Calculated properties

Q: What does transition-state theory on rev-vdW-DF2//r²SCAN+rVV10 give for the reaction SiMe3(OMe) → SiMe3* + OMe* (SiMe3(OMe) = methoxytrimethylsilane) on a-Al2O3 with an OH site density of 7.2 sites/nm² (lateral cell area 1.11 nm², under 10 Pa of gas) (remark: this method missed its lab check on sticking probabilities; one patch of a glass that a learned potential made; the slab has a lower form; with estimated vibrations)?
A: The log10 of the rate constant of the reaction from the adsorbed state in s⁻¹ (250 °C) is 2.0.

Task: estimate the transition-state theory on HSE06-D3(BJ)//r²SCAN+rVV10 result for the reaction [C2H3O2]* + Hf(NMe2)4 → NMe2* + [C2H3O2]Hf(NMe2)3 (Hf(NMe2)4 = tetrakis(dimethylamido)hafnium) at a full inhibitor layer of acetic acid (bound by AcOH + OH* → C2H3O2* + H2O; 3.4 per nm²), less one molecule per cell, on a-SiO2 with an OH site density of 4.1 sites/nm² (lateral cell area 1.45 nm², under 10 Pa of gas) (remark: not checked against measurements; an unconfirmed saddle; one patch of a glass that a learned potential made; the slab has a lower form; with estimated vibrations).
Answer: log10 of the rate constant of the reaction from the adsorbed state in s⁻¹ (250 °C) 8.8

Q: What does transition-state theory on rev-vdW-DF2//r²SCAN+rVV10 give for the reaction [C5H4N]* + Mo(NtBu)2(NMe2)2 → NMe2* + [C5H4N]Mo(NtBu)2(NMe2)* (Mo(NtBu)2(NMe2)2 = bis(tert-butylimido)bis(dimethylamido)molybdenum) at a full inhibitor layer of pyridine (bound by pyridine → C5H4N* + ½ H2; 4.5 per nm²), less one molecule per cell, on clean (100)-oriented TiN surface (lateral cell area 1.78 nm², under 10 Pa of gas) (remark: not checked against measurements; from a constrained structure, not a true saddle; with estimated vibrations)?
A: The log10 of the rate constant of the reaction from the adsorbed state in s⁻¹ (250 °C) is -32.2.

Q: What does transition-state theory on ωB97M-V//r²SCAN+rVV10 give for the reaction [C2H3O2]* + Ru(tmm)(CO)3 → [C2H3O2]Ru(tmm)(CO)2* + CO (Ru(tmm)(CO)3 = tricarbonyl(trimethylenemethane)ruthenium) at a full inhibitor layer of acetic acid (bound by AcOH + OH* → C2H3O2* + H2O; 4.1 per nm²) on amorphous TiO2 with 4.1 OH per nm² (1.46 nm² cell, gas at 10 Pa) (remark: not checked against measurements; an unconfirmed saddle; one patch of a glass that a learned potential made; with estimated vibrations)?
A: The log10 of the rate constant of the reaction from the adsorbed state in s⁻¹ (250 °C) is -4.3.